First-principles data

With PBE, we obtain for the (11-20) surface of α-GeTe in R3m (8.4 Å film) a surface energy of 0.21 J/m2.
With non-SCC DFTB+LJ (tight binding), we obtain for the (11-20) surface of w-BN in P63mc (7.7 Å film) a surface energy of 1.46 J/m2.
Calculations on PtTe(11-20) in No. 166 (film thickness 7.9 Å) with SevenNet-l3i5 (machine-learned potential) yield a surface energy of 0.66 J/m2.
With PET-OMAD-S (machine-learned potential), we obtain for the (101) surface of Bi2O2Se in I4/mmm (3.7 Å film) a surface energy of 0.43 J/m2.
With SevenNet-0 (machine-learned potential), we obtain for Ta(001) in No. 229 (film thickness 16.4 Å) a surface energy of 2.67 J/m2. In the lab, Ta (Im-3m) shows a mean surface energy of 2.5 J/m² (at the melting point).
With SCAN, we obtain for Pb4CdSTe4(11-20) in No. 160 (film thickness 8.8 Å) (remark: doubtful: it includes the strain energy of another functional's geometry) a surface energy of 0.22 J/m2.
Calculations on m-ZrO2(001) (film thickness 10.6 Å) with PET-OMAD-S (machine-learned potential) (remark: doubtful: the cells may differ in a second way, such as a distortion that only some of them made, so their differences needn't come from the stated change) yield a surface energy of 1.49 J/m2. Experiment gives ZrO2 (monoclinic, P21/c) a mean surface energy of 2.9 J/m² (surface enthalpy, hydrated surface, averaged over facets, calorimetry on nanoparticles).
With LDA, we obtain for the (001) surface of PdAu2 in Cmcm (8.2 Å film) (remark: doubtful: it includes the strain energy of another functional's geometry) a surface energy of 1.86 J/m2.
With LDA, we obtain for the (11-20) surface of HfSiC2 in R3m (5.0 Å film) (remark: doubtful: it includes the strain energy of another functional's geometry) a surface energy of 2.11 J/m2.
Calculations on the (100) surface of Ni4As3Bi in Imm2 (7.3 Å film) with PBEsol yield a surface energy of 0.92 J/m2.
Calculations on GaAlSb2(11-20) in No. 160 (film thickness 4.4 Å) with RPBE (remark: doubtful: it includes the strain energy of another functional's geometry) yield a surface energy of 0.32 J/m2.
With rSCAN, we obtain for In2Ga3As5(100) in No. 44 (film thickness 8.4 Å) (remark: doubtful: it includes the strain energy of another functional's geometry) a surface energy of 0.61 J/m2.
With PET-OMat-S (machine-learned potential), we obtain for ScCuTe2(11-20) in No. 156 (film thickness 6.4 Å) a surface energy of 0.42 J/m2.
Calculations on Na(0001) in No. 194 (film thickness 12.4 Å) with RPBE (remark: doubtful: it includes the strain energy of another functional's geometry) yield a surface energy of 0.19 J/m2. Experiment gives Na (bcc, Im-3m) a mean surface energy of 0.273 J/m² (polycrystal, ultrasonic measurement).
With RPBE, we obtain for zinc-blende AlN(110) (film thickness 6.2 Å) (remark: doubtful: it includes the strain energy of another functional's geometry) a surface energy of 2.31 J/m2.
With PBEsol, we obtain for Mg5ZnO6(100) in No. 12 (film thickness 6.3 Å) a surface energy of 0.98 J/m2.
Calculations on HfTi3(100) in No. 44 (film thickness 9.0 Å) with r²SCAN yield a surface energy of 1.96 J/m2.
With rSCAN, we obtain for rock-salt PbSe(001) in No. 225 (film thickness 15.6 Å) a surface energy of 0.25 J/m2.
With PET-OMat-S (machine-learned potential), we obtain for Fe2GaAs(100) in No. 4 (film thickness 13.6 Å) a surface energy of 1.22 J/m2.
Calculations on AgPS3(010) in No. 12 (film thickness 10.1 Å) with LAK (remark: doubtful: it includes the strain energy of another functional's geometry) yield a surface energy of 0.21 J/m2.
Calculations on the (0001) surface of MnFe2Ni9 in P-3m1 (18.2 Å film) with MEAM (force field) yield a surface energy of 1.82 J/m2.
With PBEsol, we obtain for Ta3CN2(010) in No. 38 (film thickness 9.2 Å) a surface energy of 3.51 J/m2.
Calculations on AuCd-type MoIr(110) (film thickness 10.6 Å) with LDA (remark: doubtful: it includes the strain energy of another functional's geometry) yield a surface energy of 3.61 J/m2.
Calculations on the (100) surface of Sc2S2Se in I-4m2 (7.5 Å film) with PET-OMat-S (machine-learned potential) yield a surface energy of 0.37 J/m2.